Al1 In2 O9 Y3 [Cc, No. 9] | GGA-PBEsol | mean electron effective mass: 0.41 m_e
KAgMgSeS [P-1] | r²SCAN | mean electron effective mass: 0.44 m_e
SrCuIn2Ge [I4mm], on the lattice of SrAuIn2Ge | r²SCAN | resistivity times mean free path, ρλ (along c): 67.98 10⁻¹⁶ Ω m²
Cd1 Te4 Zn3 [R3m, No. 160], +3% strain applied along the [11-20] axis | PBE0 | calculated band gap: 2.45 eV
LaCuAl2Ga [Fmm2] | HISS | calculated band gap: 0.00 eV
Al3 As4 N2 Sb3 [P3m1, No. 156] | revTPSS | density of states within about 0.4 eV of the Fermi level: 0.341 states/eV per atom
Ba1 Co2 Sb2 [I4/mmm, No. 139] | GGA-PBEsol | transverse speed of sound in a polycrystal: 2.052 km/s | elastic Debye temperature: 243.6 K
Ag2 Au1 In1 [P4/mmm, No. 123], lattice parameters set to Pd2AuIn values | HISS | lowest optical phonon at the zone centre (negative if imaginary): 86.50 cm⁻¹
Co2 Nb1 Si2 Ta1 [P-4m2, No. 115], under biaxial strain of +0.75% in the (001) plane | GGA-PBEsol (remark: without LO-TO splitting) | highest zone-center phonon frequency: 382 cm-1
Pt2S2SeTe [P1] | rVV10 | volume: 21.3 Å³/atom
tetragonal rutile SnO2, under biaxial strain of +3% in the (100) plane | PET-OMAD-S+D3(BJ) (machine-learned potential) | lowest optical phonon at the zone centre (negative if imaginary): 141.6 cm⁻¹
Cl2 Cs2 F4 Pt1 [I4/mmm, No. 139], -1% strain applied along the [001] axis | MN12-SX | calculated band gap: 3.81 eV
Si3C [P3m1], at 9 GPa | r²SCAN (remark: doubtful: the cell's symmetry or starting geometry may have kept it from a lower structure) | change in volume: -12.10 %
Cr1 Hf5 [Cmmm, No. 65] | HSE | calculated band gap: 0.00 eV
Co2 P2 Zr1 [P-3m1, No. 164], pressurized to 1.5 GPa | GGA-PBEsol | density of states within about 0.2 eV of the Fermi level: 0.822 states/eV per atom
Ba3 Ca1 Te4 [Cmmm, No. 65], under biaxial strain of -2% in the (001) plane | GGA-PBEsol | energy relative to the unstrained cell: 6.435 meV/atom | mean in-plane stress, positive in tension: -1.357 GPa
In2 Ti1 Zn1 [P4/mmm, No. 123] | RPA@r2SCAN | formation energy: -0.15 eV/atom
cubic AlN [F-43m, No. 216], +1.5% strain applied along the [001] axis | r²SCAN | energy relative to the unstrained cell: 1.424 meV/atom | uniaxial stress, positive in tension: 3.115 GPa
S3 Sc2 [R-3c, No. 167], under biaxial strain of +1.6% in the (11-20) plane, other dimensions fixed | LDA | energy relative to the unstrained cell: 6.502 meV/atom | mean in-plane stress, positive in tension: 3.135 GPa
Ga5AlP2As4 [R3], +3.6% uniaxial strain along [1-100] | GGA-PBEsol (remark: without LO-TO splitting) | highest zone-center phonon frequency: 401 cm-1
Ag1 As1 Ga2 Te2 [I-4m2, No. 119] | r2SCAN+SOC | volume: 27.9 Å³/atom
Cr2 Ni1 [Fd-3m, No. 227] | GGA-PBEsol | formation energy: 0.27 eV/atom
Au1 Cu2 Pd1 [R3m, No. 160] | PET-OMat-S (machine-learned potential) | bulk modulus: 145 GPa
Li2MgSiSe4 [I-4] | r²SCAN (remark: doubtful) | hole mass (harmonic mean over directions): 1.122 m_e